HSE06 run on ZnAg2GeS2Se2 (space group Fmm2) finished: formation energy = -0.4 eV per atom
SevenNet-0 (machine-learned potential) run on Li3AgBr4 (space group I-42m) finished: formation energy = -1.4 eV per atom
SevenNet-0 (machine-learned potential) run on ZrSe (space group Cmcm) finished: formation energy = -1.2 eV per atom
LDA run on Al3ZnTi2 (space group P6_3/mmc) finished: formation energy = -0.4 eV per atom